Relaxed structures from a DFT study of these cases:
- MoCl5 adsorbed on a full inhibitor layer of butanethiol (bound by BuSH → C4H9S* + ½ H2; 5.3 per nm²) on W(110), with half a layer of O in threefold hollows (2×1)
- the reaction [C4H9S]* + MoCl5 → Cl* + [C4H9S]MoCl4 at a full inhibitor layer of butanethiol (bound by BuSH → C4H9S* + ½ H2; 5.3 per nm²) on W(110), with half a layer of O in threefold hollows (2×1)
- the reaction MoCl5 → MoCl4* + Cl* at a full inhibitor layer of butanethiol (bound by BuSH → C4H9S* + ½ H2; 5.3 per nm²) on W(110), with half a layer of O in threefold hollows (2×1)
- MoCl5 adsorbed on a full inhibitor layer of butanethiol (bound by BuSH → C4H9S* + ½ H2; 5.3 per nm²), less one molecule per cell, on W(110), with half a layer of O in threefold hollows (2×1)
- the reaction [C4H9S]* + MoCl5 → Cl* + [C4H9S]MoCl4* at a full inhibitor layer of butanethiol (bound by BuSH → C4H9S* + ½ H2; 5.3 per nm²), less one molecule per cell, on W(110), with half a layer of O in threefold hollows (2×1)
- the reaction MoCl5 → MoCl4* + Cl* at a full inhibitor layer of butanethiol (bound by BuSH → C4H9S* + ½ H2; 5.3 per nm²), less one molecule per cell, on W(110), with half a layer of O in threefold hollows (2×1)

They can include metastable forms and reference structures, such as a clean host or a free molecule. Learned potentials proposed many of the starting structures, and made any amorphous part.

A slab (C32Cl5H72MoO12S8W96, net moment 1.9 μB), relaxed in r2SCAN+rVV10 with the first 48 atoms held:
226
Lattice="13.7798 0 0 -3.9889 12.308 0 0 0 30" pbc="T T F"
W 4.714 0.513 6
W 11.604 0.513 6
W 0.363 1.538 6
W 7.253 1.538 6
W 2.901 2.564 6
W 9.791 2.564 6
W 5.439 3.59 6
W 12.329 3.59 6
W 1.088 4.615 6
W 7.978 4.615 6
W 3.626 5.641 6
W 10.516 5.641 6
W -0.725 6.667 6
W 6.165 6.667 6
W 1.813 7.692 6
W 8.703 7.692 6
W -2.538 8.718 6
W 4.351 8.718 6
W 0 9.744 6
W 6.89 9.744 6
W 2.538 10.77 6
W 9.428 10.77 6
W -1.813 11.795 6
W 5.077 11.795 6
W 0 0 8.235
W 6.89 0 8.235
W 2.538 1.026 8.235
W 9.428 1.026 8.235
W 5.077 2.051 8.235
W 11.967 2.051 8.235
W 0.725 3.077 8.235
W 7.615 3.077 8.235
W 3.264 4.103 8.235
W 10.154 4.103 8.235
W -1.088 5.128 8.235
W 5.802 5.128 8.235
W 1.45 6.154 8.235
W 8.34 6.154 8.235
W 3.989 7.18 8.235
W 10.879 7.18 8.235
W -0.363 8.205 8.235
W 6.527 8.205 8.235
W 2.176 9.231 8.235
W 9.066 9.231 8.235
W -2.176 10.257 8.235
W 4.714 10.257 8.235
W 0.363 11.282 8.235
W 7.253 11.282 8.235
W 11.591 0.53 10.448
W 1.074 4.623 10.444
W -2.543 8.725 10.45
W 4.333 8.731 10.449
W 4.716 0.528 10.476
W 7.233 1.548 10.511
W 0.343 1.56 10.476
W 2.902 2.574 10.465
W 9.791 2.563 10.469
W 5.429 3.603 10.506
W 12.319 3.59 10.469
W 7.977 4.62 10.481
W 3.612 5.665 10.462
W 10.494 5.654 10.502
W -0.734 6.673 10.45
W 6.172 6.676 10.46
W 1.791 7.696 10.487
W 8.686 7.702 10.505
W -0.011 9.754 10.497
W 6.874 9.769 10.466
W 2.534 10.766 10.473
W 9.423 10.779 10.454
W -1.822 11.806 10.499
W 5.061 11.8 10.474
W 4 7.146 12.635
W 7.249 11.235 12.63
W 13.609 0.017 12.688
W 6.825 0.057 12.688
W 2.49 0.968 12.658
W 9.493 1.014 12.747
W 11.905 2.064 12.742
W 0.726 3.046 12.665
W 7.626 3.066 12.727
W 3.099 4.147 12.7
W 10.098 4.15 12.68
W 5.753 5.049 12.653
W -1.06 5.111 12.711
W 1.378 6.185 12.666
W 10.875 7.161 12.666
W 6.394 8.233 12.703
W -0.513 8.258 12.699
W 9.054 9.168 12.685
W 4.617 10.249 12.729
W -2.257 10.265 12.71
W 0.39 11.279 12.715
W 4.902 2.077 12.85
W 2.196 9.214 12.765
W 8.155 6.164 12.863
O 0.902 1.374 13.843
O 4.187 5.525 13.833
O 11.098 5.482 13.841
O 7.428 9.615 13.835
O -1.232 11.62 13.83
O 7.864 1.347 13.861
O -0.798 3.418 13.893
O 6.025 3.448 13.889
O 2.446 7.441 13.856
O 9.373 7.55 13.9
O 0.502 9.574 13.87
O 5.703 11.559 13.851
S -0.15 6.504 14.521
S 5.376 0.402 14.608
S 8.652 4.454 14.573
S 10.021 10.751 14.569
S 3.32 2.835 14.749
S 6.63 6.919 14.745
S 10.635 1.86 14.803
S 3.325 10.109 14.783
H 7.607 11.998 15.292
H 3.832 7.886 15.644
H 4.633 4.613 15.716
H 1.485 0.091 15.757
C 11.299 0.543 15.902
H 1.432 5.285 15.851
H 8.654 7.57 15.9
H 7.293 0.111 15.983
H 6.729 1.78 15.999
H 10.559 4.364 16.026
H 7.423 8.811 15.974
H -1.043 10.345 15.956
C 6.415 0.741 16.108
C 4.348 3.626 16.076
C 0.682 6.036 16.109
C 7.597 7.741 16.092
C 3.878 8.895 16.056
C -2.897 11.434 16.073
H 5.25 3.024 16.154
C 9.526 4.663 16.198
H 4.918 9.142 16.286
H 12.193 0.977 16.357
H 9.492 5.737 16.39
H 1.188 6.95 16.429
H -2.571 8.498 16.386
H 5.356 12.157 16.453
C -1.857 10.522 16.666
H -0.694 4.547 16.821
H -3.729 11.59 16.764
C 10.282 0.129 16.948
H 8.878 2.791 17.014
H 1.926 8.964 16.956
C -0.348 5.544 17.113
H -1.22 6.205 17.094
H 6.974 10.411 17.078
C -2.411 9.211 17.208
C 8.851 3.852 17.284
H 2.747 4.35 17.317
C 2.974 9.068 17.267
C 5.702 0.462 17.409
C 3.616 3.691 17.4
H 7.794 4.13 17.369
H 7.171 6.121 17.444
C 7.157 7.216 17.443
H 1.373 11.729 17.442
H 4.808 1.081 17.524
H -1.431 11.095 17.501
H 10.074 0.965 17.623
H 6.119 7.504 17.639
H 3.067 10.092 17.644
Cl 0.377 2.073 17.708
H 3.233 2.71 17.695
H 10.388 9.397 17.658
H -0.494 8.421 17.836
C 6.83 11.261 17.756
H 3.049 7.065 18.063
H 7.817 11.52 18.148
H 4.963 5.192 18.163
C -1.482 8.628 18.261
H 7.599 0.139 18.361
H 9.087 7.404 18.376
C 3.283 8.085 18.392
C 6.697 0.735 18.539
H 7.016 1.78 18.473
H 10.606 3.733 18.517
C 4.56 4.222 18.48
H 1.09 4.829 18.547
C 0.238 5.515 18.524
H 8.083 8.825 18.546
H 5.418 3.543 18.56
C 9.571 4.075 18.613
C 8.057 7.731 18.565
H 4.358 8.097 18.603
H 4.948 10.538 18.567
H -1.867 7.7 18.683
H 9.616 5.152 18.817
H 0.632 6.509 18.762
C 5.93 10.867 18.917
H -1.35 9.341 19.079
Cl 2.732 0.596 19.443
H -1.119 4.073 19.41
H 1.45 8.521 19.478
H 6.368 10.056 19.501
H 8.946 2.275 19.643
C -0.77 5.092 19.58
H -1.643 5.748 19.583
H 5.787 11.713 19.592
C 2.522 8.428 19.666
Mo 0.409 1.055 19.755
C 8.913 3.357 19.781
C 3.885 4.353 19.838
H 3.053 5.061 19.797
C 6.162 0.452 19.934
H 7.866 3.654 19.896
C 7.598 7.243 19.931
Cl 11.856 1.473 19.986
H 7.592 6.151 19.976
Cl 9.834 11.127 19.962
H 1.801 11.736 20.013
H 6.583 7.587 20.149
H 2.866 9.382 20.072
H 5.333 1.113 20.186
H 3.486 3.391 20.169
H 2.664 7.667 20.435
H 4.586 4.709 20.595
H -0.326 5.121 20.576
H 6.948 0.586 20.68
H 9.436 3.578 20.713
H 8.251 7.609 20.725
Cl 0.873 2.312 21.562

A slab (C32Cl5H72MoO12S8W96, net moment 1.9 μB), relaxed in r2SCAN+rVV10 with the first 48 atoms held:
226
Lattice="13.7798 0 0 -3.9889 12.308 0 0 0 30" pbc="T T F"
W 4.714 0.513 6
W 11.604 0.513 6
W 0.363 1.538 6
W 7.253 1.538 6
W 2.901 2.564 6
W 9.791 2.564 6
W 5.439 3.59 6
W 12.329 3.59 6
W 1.088 4.615 6
W 7.978 4.615 6
W 3.626 5.641 6
W 10.516 5.641 6
W -0.725 6.667 6
W 6.165 6.667 6
W 1.813 7.692 6
W 8.703 7.692 6
W -2.538 8.718 6
W 4.351 8.718 6
W 0 9.744 6
W 6.89 9.744 6
W 2.538 10.77 6
W 9.428 10.77 6
W -1.813 11.795 6
W 5.077 11.795 6
W 0 0 8.235
W 6.89 0 8.235
W 2.538 1.026 8.235
W 9.428 1.026 8.235
W 5.077 2.051 8.235
W 11.967 2.051 8.235
W 0.725 3.077 8.235
W 7.615 3.077 8.235
W 3.264 4.103 8.235
W 10.154 4.103 8.235
W -1.088 5.128 8.235
W 5.802 5.128 8.235
W 1.45 6.154 8.235
W 8.34 6.154 8.235
W 3.989 7.18 8.235
W 10.879 7.18 8.235
W -0.363 8.205 8.235
W 6.527 8.205 8.235
W 2.176 9.231 8.235
W 9.066 9.231 8.235
W -2.176 10.257 8.235
W 4.714 10.257 8.235
W 0.363 11.282 8.235
W 7.253 11.282 8.235
W 11.592 0.53 10.448
W 1.073 4.623 10.444
W -2.543 8.724 10.449
W 4.334 8.731 10.449
W 4.716 0.526 10.477
W 7.232 1.547 10.512
W 0.343 1.56 10.476
W 2.902 2.574 10.465
W 9.792 2.562 10.469
W 5.429 3.602 10.507
W 12.319 3.588 10.468
W 7.978 4.62 10.481
W 3.612 5.665 10.463
W 10.494 5.654 10.503
W -0.734 6.672 10.45
W 6.172 6.676 10.459
W 1.793 7.695 10.486
W 8.687 7.702 10.506
W -0.013 9.751 10.498
W 6.874 9.769 10.467
W 2.534 10.764 10.473
W 9.423 10.779 10.453
W -1.822 11.805 10.5
W 5.061 11.799 10.474
W 4.001 7.147 12.636
W 7.248 11.236 12.631
W 13.609 0.015 12.688
W 6.825 0.057 12.688
W 2.489 0.97 12.659
W 9.493 1.015 12.748
W 11.906 2.065 12.744
W 0.725 3.047 12.665
W 7.626 3.067 12.728
W 3.099 4.148 12.701
W 10.1 4.149 12.68
W 5.753 5.049 12.652
W -1.061 5.114 12.712
W 1.379 6.184 12.669
W 10.876 7.162 12.665
W 6.393 8.232 12.705
W -0.512 8.256 12.695
W 9.055 9.169 12.684
W 4.617 10.25 12.73
W -2.258 10.265 12.712
W 0.39 11.282 12.717
W 2.195 9.212 12.765
W 4.901 2.079 12.85
W 8.154 6.165 12.863
O 0.902 1.373 13.842
O 4.19 5.526 13.834
O 11.097 5.482 13.842
O 7.429 9.615 13.834
O -1.234 11.622 13.83
O 7.863 1.345 13.863
O -0.796 3.42 13.895
O 6.024 3.448 13.89
O 2.446 7.441 13.856
O 9.374 7.552 13.899
O 0.497 9.57 13.868
O 5.703 11.559 13.851
S -0.144 6.478 14.529
S 5.372 0.4 14.605
S 8.65 4.453 14.568
S 10.02 10.75 14.572
S 6.636 6.919 14.749
S 10.633 1.861 14.804
S 3.32 2.838 14.751
S 3.324 10.106 14.782
H 7.607 11.999 15.297
H 3.872 7.885 15.627
H 4.684 4.592 15.703
H 1.443 0.121 15.756
H 1.267 5.029 15.806
C 11.281 0.539 15.907
H 8.664 7.567 15.9
H 7.272 0.091 15.998
H 6.725 1.766 16.005
H 10.543 4.359 16.038
H 7.44 8.814 15.969
H -1.024 10.423 15.959
C 6.4 0.73 16.114
C 4.353 3.625 16.078
C 0.651 5.884 16.094
C 7.608 7.744 16.091
C 3.882 8.89 16.051
C -2.91 11.455 16.075
H 5.226 2.987 16.185
C 9.508 4.66 16.2
H 4.911 9.162 16.303
H 12.162 0.975 16.383
H 9.475 5.735 16.39
H 1.303 6.705 16.403
H -2.509 8.538 16.415
H 5.328 12.15 16.416
C -1.84 10.58 16.671
H -3.745 11.588 16.767
C 10.245 0.115 16.929
H -0.852 4.57 16.879
H 1.916 8.863 16.92
H 8.867 2.792 17.026
C -0.407 5.538 17.128
H -1.211 6.28 17.096
H 6.908 10.388 17.05
C 2.952 9.025 17.246
C -2.343 9.257 17.231
C 8.822 3.855 17.282
H 7.759 4.121 17.341
H 2.787 4.472 17.285
C 5.672 0.461 17.409
C 3.601 3.748 17.387
C 7.168 7.23 17.446
H 1.334 11.732 17.442
H 4.783 1.089 17.515
H 7.193 6.135 17.46
H -1.43 11.176 17.498
H 10.028 0.945 17.61
H 6.127 7.51 17.635
H 2.988 10.056 17.616
Cl 0.345 2.115 17.656
H 3.145 2.798 17.677
H 10.467 9.418 17.713
C 6.777 11.236 17.733
H -0.388 8.508 17.788
H 3.102 7.037 18.071
H 7.767 11.479 18.127
H 5.049 5.142 18.174
C -1.361 8.703 18.251
H 7.555 0.118 18.379
H 9.092 7.446 18.386
C 3.298 8.069 18.385
C 6.662 0.729 18.545
H 6.999 1.768 18.471
H 10.553 3.78 18.549
C 4.558 4.212 18.487
C 0.194 5.504 18.533
H 8.075 8.86 18.532
H 4.877 10.559 18.541
H 5.353 3.464 18.598
C 9.512 4.105 18.622
H 1.014 4.781 18.561
C 8.058 7.766 18.565
H 4.371 8.125 18.593
H 0.635 6.484 18.746
H -1.711 7.774 18.701
H 9.534 5.184 18.814
C 5.87 10.851 18.891
H -1.209 9.428 19.055
Cl 2.699 0.687 19.436
H -1.192 4.126 19.474
H 1.452 8.446 19.473
H 6.285 10.016 19.46
C -0.824 5.145 19.604
H -1.685 5.817 19.578
H 5.757 11.69 19.58
Mo 0.365 1.109 19.71
H 8.899 2.305 19.66
H 3.085 5.183 19.75
C 2.528 8.402 19.657
C 8.844 3.388 19.785
C 3.857 4.413 19.824
C 6.114 0.468 19.939
Cl 11.801 1.493 19.903
H 7.79 3.668 19.876
C 7.597 7.292 19.936
Cl 9.821 11.177 19.928
H 7.608 6.201 19.999
H 2.834 9.378 20.043
H 1.731 11.761 20.024
H 6.575 7.622 20.141
H 5.297 1.149 20.181
H 3.377 3.489 20.153
H 2.707 7.662 20.438
H 4.563 4.723 20.597
H -0.381 5.207 20.599
H 6.899 0.592 20.688
H 9.344 3.629 20.724
H 8.238 7.682 20.728
Cl 0.781 2.379 21.52

A slab (C32H72O12S8W96), relaxed in r2SCAN+rVV10 with the first 48 atoms held:
220
Lattice="13.7798 0 0 -3.9889 12.308 0 0 0 27.5" pbc="T T F"
W 4.714 0.513 6
W 11.604 0.513 6
W 0.363 1.538 6
W 7.253 1.538 6
W 2.901 2.564 6
W 9.791 2.564 6
W 5.439 3.59 6
W 12.329 3.59 6
W 1.088 4.615 6
W 7.978 4.615 6
W 3.626 5.641 6
W 10.516 5.641 6
W -0.725 6.667 6
W 6.165 6.667 6
W 1.813 7.692 6
W 8.703 7.692 6
W -2.538 8.718 6
W 4.351 8.718 6
W 0 9.744 6
W 6.89 9.744 6
W 2.538 10.77 6
W 9.428 10.77 6
W -1.813 11.795 6
W 5.077 11.795 6
W 0 0 8.235
W 6.89 0 8.235
W 2.538 1.026 8.235
W 9.428 1.026 8.235
W 5.077 2.051 8.235
W 11.967 2.051 8.235
W 0.725 3.077 8.235
W 7.615 3.077 8.235
W 3.264 4.103 8.235
W 10.154 4.103 8.235
W -1.088 5.128 8.235
W 5.802 5.128 8.235
W 1.45 6.154 8.235
W 8.34 6.154 8.235
W 3.989 7.18 8.235
W 10.879 7.18 8.235
W -0.363 8.205 8.235
W 6.527 8.205 8.235
W 2.176 9.231 8.235
W 9.066 9.231 8.235
W -2.176 10.257 8.235
W 4.714 10.257 8.235
W 0.363 11.282 8.235
W 7.253 11.282 8.235
W 11.586 0.527 10.444
W 2.89 2.563 10.438
W -2.547 8.704 10.441
W -1.829 11.768 10.449
W 4.694 0.525 10.483
W 0.338 1.537 10.473
W 7.216 1.557 10.54
W 9.795 2.563 10.483
W 5.421 3.596 10.494
W 12.328 3.579 10.486
W 1.073 4.61 10.459
W 7.959 4.623 10.502
W 10.496 5.648 10.498
W 3.629 5.676 10.454
W -0.725 6.673 10.453
W 6.179 6.681 10.481
W 1.793 7.705 10.488
W 8.691 7.695 10.502
W 4.329 8.74 10.452
W 0.004 9.755 10.486
W 6.868 9.762 10.461
W 2.534 10.782 10.489
W 9.412 10.765 10.457
W 5.047 11.815 10.489
W 2.437 0.91 12.627
W 3.14 4.22 12.613
W 3.981 7.185 12.641
W -2.245 10.237 12.633
W 7.206 11.246 12.612
W 9.62 12.243 12.641
W 0.773 3.033 12.673
W 7.594 3.085 12.743
W 10.097 4.142 12.671
W -1.027 5.115 12.701
W 1.393 6.232 12.669
W 10.878 7.161 12.66
W -0.497 8.264 12.708
W 6.391 8.297 12.69
W 9.058 9.171 12.722
W 4.616 10.288 12.74
W 0.338 11.26 12.695
W 6.774 0.098 12.756
W 9.513 1.056 12.764
W 12.016 2.017 12.781
W 4.88 2.065 12.818
W 5.769 5.118 12.755
W 2.193 9.253 12.78
W 8.249 6.182 12.863
O 11.141 5.476 13.804
O -1.298 11.568 13.841
O 7.88 1.378 13.874
O 5.963 3.432 13.922
O -0.749 3.452 13.905
O 4.1 5.491 13.861
O 2.458 7.492 13.884
O 0.513 9.602 13.882
O 7.48 9.656 13.877
O 10.009 10.662 13.862
O 5.699 11.582 13.861
O 9.396 7.561 13.954
S 2.647 2.603 14.351
S -0.141 6.562 14.515
S 6.575 6.695 14.499
S 8.733 4.468 14.643
S 5.33 0.595 14.731
S 10.715 1.816 14.829
S 3.295 10.213 14.788
H 7.74 11.951 15.292
H 3.932 8.019 15.588
H 7.123 1.871 15.766
H 10.852 4.561 15.77
C 11.316 0.445 15.908
C 4.05 9.03 15.987
H 5.114 9.275 16.032
C 6.188 1.461 16.14
C 9.846 4.806 16.105
H 1.661 6.661 16.107
C 2.627 2.734 16.188
C 0.631 6.304 16.174
H 5.366 11.958 16.184
H 0.474 2.786 16.323
H 5.891 4.525 16.264
H 0.621 5.217 16.307
H 9.775 5.885 16.289
C 6.681 6.522 16.337
H 5.524 2.293 16.388
H 2.845 3.787 16.389
H 12.139 0.889 16.475
H 3.464 2.121 16.528
H 4.682 5.768 16.5
H 1.185 1.203 16.613
H 7.726 6.328 16.59
H 6.442 7.517 16.716
C 1.319 2.274 16.799
C 5.692 5.462 16.796
C 6.22 12.232 16.81
H 9.321 2.941 17.015
H 6.995 10.223 16.966
H 3.158 12.089 17.024
H -1.26 6.811 17.085
H -0.077 8.102 17.105
C -0.194 7.02 17.229
H 2.299 9.023 17.242
C 6.407 0.531 17.314
C 9.449 3.988 17.308
C 3.379 9.184 17.342
H 9.875 0.723 17.484
C 6.676 11.028 17.638
H 1.5 12.293 17.56
H 8.493 4.334 17.713
H 3.505 10.21 17.7
H 11.49 3.789 17.924
S 9.562 7.893 18.027
H 3.733 7.196 18.069
H 8.733 11.562 18.054
H 7.747 1.931 18.249
H 5.815 10.65 18.201
C 1.339 2.559 18.302
C 5.752 5.239 18.307
H 4.457 3.497 18.352
C 10.537 4.094 18.375
C 3.959 8.224 18.372
H 5.052 8.313 18.367
C 6.907 1.293 18.54
H 1.393 3.642 18.455
H 12.978 2.326 18.582
H 6.664 4.69 18.557
H 3.616 5.018 18.642
C 0.209 6.599 18.639
C 7.811 11.355 18.598
H 2.257 2.145 18.734
H 10.648 5.146 18.658
C 4.545 4.474 18.833
H -0.038 5.539 18.774
H 5.83 6.201 18.821
H 1.297 6.679 18.755
H 6.12 1.969 18.895
H 0.14 0.892 18.981
C 0.134 1.981 19.028
H 7.459 8.045 19.183
H 7.566 12.229 19.209
H 10.173 2.176 19.331
H 8.021 10.517 19.261
H 4.193 12.049 19.349
H 8.32 5.696 19.529
C 8.494 7.83 19.489
C 10.243 3.235 19.597
H -1.585 7.386 19.555
H -0.215 8.485 19.618
C 7.341 0.364 19.665
C -0.502 7.433 19.696
H 2.353 8.445 19.819
C 3.445 8.48 19.781
H 4.618 4.308 19.91
H 2.538 12.006 19.964
H 0.129 2.271 20.08
H 9.295 3.523 20.058
H 3.756 9.466 20.133
C 8.523 6.504 20.238
H 8.783 8.636 20.174
H 11.024 3.337 20.353
H 7.657 0.925 20.547
H 3.827 7.738 20.485
H 9.535 6.325 20.618
H -0.261 7.091 20.704
H 6.527 6.73 21.008
H 7.122 4.311 21.27
C 7.517 6.439 21.382
C 7.433 5.055 22.011
H 7.78 7.181 22.144
H 8.405 4.741 22.399
H 6.718 5.024 22.835

A slab (C32Cl5H72MoO12S8W96, net moment 1.9 μB), relaxed in r2SCAN+rVV10 with the first 48 atoms held:
226
Lattice="13.7798 0 0 -3.9889 12.308 0 0 0 30" pbc="T T F"
W 4.714 0.513 6
W 11.604 0.513 6
W 0.363 1.538 6
W 7.253 1.538 6
W 2.901 2.564 6
W 9.791 2.564 6
W 5.439 3.59 6
W 12.329 3.59 6
W 1.088 4.615 6
W 7.978 4.615 6
W 3.626 5.641 6
W 10.516 5.641 6
W -0.725 6.667 6
W 6.165 6.667 6
W 1.813 7.692 6
W 8.703 7.692 6
W -2.538 8.718 6
W 4.351 8.718 6
W 0 9.744 6
W 6.89 9.744 6
W 2.538 10.77 6
W 9.428 10.77 6
W -1.813 11.795 6
W 5.077 11.795 6
W 0 0 8.235
W 6.89 0 8.235
W 2.538 1.026 8.235
W 9.428 1.026 8.235
W 5.077 2.051 8.235
W 11.967 2.051 8.235
W 0.725 3.077 8.235
W 7.615 3.077 8.235
W 3.264 4.103 8.235
W 10.154 4.103 8.235
W -1.088 5.128 8.235
W 5.802 5.128 8.235
W 1.45 6.154 8.235
W 8.34 6.154 8.235
W 3.989 7.18 8.235
W 10.879 7.18 8.235
W -0.363 8.205 8.235
W 6.527 8.205 8.235
W 2.176 9.231 8.235
W 9.066 9.231 8.235
W -2.176 10.257 8.235
W 4.714 10.257 8.235
W 0.363 11.282 8.235
W 7.253 11.282 8.235
W 11.593 0.528 10.447
W 4.336 8.742 10.439
W 4.692 0.519 10.519
W 0.342 1.532 10.471
W 7.218 1.552 10.523
W 2.904 2.554 10.461
W 9.793 2.564 10.467
W 5.422 3.598 10.505
W 12.307 3.588 10.466
W 1.075 4.612 10.457
W 7.976 4.62 10.481
W 10.489 5.645 10.497
W 3.607 5.667 10.457
W -0.725 6.665 10.457
W 6.172 6.676 10.458
W 1.802 7.696 10.465
W 8.688 7.694 10.494
W -2.549 8.711 10.461
W -0.007 9.751 10.497
W 6.882 9.769 10.454
W 2.529 10.78 10.474
W 9.428 10.765 10.463
W -1.82 11.801 10.528
W 5.059 11.808 10.469
W 0.713 3.061 12.556
W 5.74 5.051 12.636
W 4.002 7.182 12.612
W -0.402 8.252 12.632
W 7.222 11.26 12.611
W 6.826 0.066 12.698
W 2.42 0.95 12.739
W 9.491 1.056 12.737
W 11.943 2.052 12.726
W 7.627 3.084 12.717
W 3.102 4.106 12.687
W 10.098 4.174 12.672
W -1.035 5.169 12.74
W 1.395 6.185 12.729
W 10.852 7.165 12.703
W 6.397 8.287 12.669
W 9.024 9.196 12.727
W 2.213 9.254 12.741
W -2.278 10.223 12.707
W 4.641 10.28 12.717
W 9.601 12.278 12.708
W 0.338 11.286 12.789
W 4.847 2.091 12.907
W 8.175 6.23 12.851
O -0.763 3.42 13.823
O 4.149 5.542 13.776
O 2.47 7.504 13.847
O 5.708 11.602 13.847
O 7.863 1.366 13.855
O 6.035 3.453 13.886
O 11.124 5.471 13.871
O 9.295 7.56 13.936
O 0.579 9.54 13.861
O 7.45 9.661 13.873
O 9.995 10.64 13.991
O -1.317 11.54 14.008
S 8.635 4.498 14.539
S 5.385 0.415 14.594
S 6.523 6.886 14.639
Cl -1.88 8.418 14.553
Cl 0.644 1.042 14.821
S 10.648 1.893 14.794
S 3.367 2.958 14.793
S 0.092 6.057 14.78
S 3.328 10.168 14.755
H 7.646 12.041 15.392
H 1.034 3.92 15.478
H 4.144 7.985 15.477
H 7.226 1.239 15.884
H 5.333 3.856 15.909
H 4.016 5.016 15.854
C 11.22 0.574 15.953
C 0.637 4.792 15.994
H 6.985 8.764 16.039
C 3.773 8.871 15.991
Mo -2.402 11.343 16.042
C 4.265 3.981 16.092
H 10.464 4.614 16.081
H 8.331 7.645 16.054
C 7.246 7.707 16.123
C 6.235 0.905 16.19
C 9.397 4.801 16.191
H 1.725 8.272 16.161
H -1.246 3.849 16.347
H 5.357 11.898 16.294
H 9.244 5.868 16.366
H 12.04 1.032 16.512
H 5.632 1.763 16.488
H 1.455 5.273 16.536
H 4.59 9.302 16.579
S 9.943 9.563 16.734
C 2.543 8.567 16.826
C 10.104 0.123 16.878
Cl 3.075 0.595 16.894
C -0.499 4.406 16.925
Cl -0.687 9.895 16.889
H 9.02 2.888 17.057
H 1.372 11.488 17.121
C 8.742 3.929 17.243
H 7.65 3.976 17.155
H 3.132 11.518 17.155
H 9.606 0.994 17.321
H -0.995 5.304 17.316
H 3.074 6.547 17.326
H 5.572 7.128 17.329
H 2.206 9.468 17.341
C 2.239 12.137 17.255
H 6.887 5.979 17.353
C 6.663 7.05 17.358
C 3.863 3.61 17.506
H 7.197 10.704 17.569
H 4.005 2.546 17.682
H 0.569 2.687 17.662
H 2.795 3.787 17.658
C 2.789 7.468 17.849
Cl -3.639 12.3 17.904
H 10.268 7 17.98
H -1.881 7.638 17.996
C 6.656 11.552 18.004
C 0.018 3.541 18.071
H 0.689 6.987 18.1
H 11.923 2.502 18.407
H 5.734 4.138 18.422
H 4.566 5.44 18.424
C 10.406 9.102 18.434
H 4.83 10.447 18.442
H 3.641 7.736 18.486
C 10.938 7.678 18.518
C 4.669 4.362 18.56
C 9.175 4.352 18.643
C 7.191 7.68 18.642
H 7.017 8.76 18.61
H 7.411 12.113 18.562
C 6.173 0.422 18.661
H 5.353 1.146 18.711
H 0.737 4.121 18.662
H 10.265 4.439 18.666
C 1.561 7.228 18.716
H 8.275 7.552 18.676
H -2.628 9.819 18.768
H 7.094 0.977 18.873
H 8.786 5.353 18.852
C 12.692 3.028 18.981
C 5.564 11.078 18.951
H 9.517 9.239 19.056
H 1.315 8.13 19.281
H 1.717 6.413 19.427
H 5.02 11.924 19.378
H 12.207 3.848 19.519
H 1.002 11.143 19.516
H 9.144 2.387 19.559
H -0.693 2.327 19.718
H 7.627 3.275 19.721
C 8.715 3.38 19.72
H 2.743 10.891 19.676
C 1.953 11.646 19.706
H 5.975 10.5 19.782
H 11.464 6.166 19.944
C 6.569 7.089 19.899
H 5.486 7.232 19.914
C 4.241 3.975 19.969
H 6.759 6.014 19.966
C 11.094 7.197 19.96
H 4.38 2.905 20.142
H 3.183 4.195 20.127
H -0.772 8.151 20.299
H 10.108 7.16 20.44
H 9.02 3.717 20.712
H 4.813 4.517 20.725
H 1.926 12.059 20.716
H 6.979 7.557 20.797
C -1.742 8.059 20.791
H -2.135 9.067 20.932
H -1.58 7.626 21.78
